formula, space group, method, ΔEf [eV/atom]
intermetallic IrPd2Pt3, #12, r2SCAN meta-GGA, 0.02
YNi2RuGa4, R-3m, r2SCAN meta-GGA, -0.48
intermetallic LaRh2Sn2, #139, r2SCAN meta-GGA, -0.75
intermetallic MgPdAuSn, #216, r2SCAN meta-GGA, -0.47
Ba4BiP2, I-42d, r2SCAN+rVV10, -1.16
intermetallic Y2Hf5Ir3, #36, r2SCAN meta-GGA, -0.72
Ag2NiMnO4, P2/m, r2SCAN+U, -1.16
Ag2GaS3, Imm2, r2SCAN meta-GGA, -0.38
intermetallic Mg2Ir3Al9, #63, r2SCAN meta-GGA, -0.61
KV2SbO8, #62, r2SCAN meta-GGA, -2.25
intermetallic Ca2ZnBi2, #72, r2SCAN+rVV10, -0.77
terbium nickel germanide TbNi2Ge2, #139, r2SCAN meta-GGA, -0.73
titanium palladium phosphide Ti3Pd4P4, #6, r2SCAN meta-GGA, -0.91
LiTlCdO3, P21/m, r2SCAN meta-GGA, -1.22
MnCu2Zn8, P-1, r2SCAN meta-GGA, -0.04
cesium neptunium tin selenide Cs3Np3SnSe8, #166, r2SCAN+rVV10, -1.52
CH5N5O6PbS, #2, r2SCAN+rVV10, -0.41
La8GeAs3Se4, #166, r2SCAN+rVV10, -2.01
C2H9AsN4O4S, #2, r2SCAN+rVV10, -0.60
CoGa2, I4/mmm, r2SCAN meta-GGA, -0.14
rubidium gold sulfide RbAuS3, #15, r2SCAN+rVV10, -0.53
cuprous dichromate (Cu2Cr2O7), #43, r2SCAN+U, -1.41
Ce2MgGe2, P4/mbm, r2SCAN meta-GGA, -0.79
lithium yttrium palladium germanide LiYPdGe, #216, r2SCAN meta-GGA, -0.77